Simulation summary

RbScTe2 (R3m) was studied in PET-OMat-S (machine-learned potential), where its volume per atom equals 34.9 Å3/atom.